Calculated properties

According to r2SCAN, Hf₂Cr₃Co in C2/m has an average Hf Bader charge of 1.19 e, an average Cr Bader charge of -0.36 e and an average Co Bader charge of -1.31 e.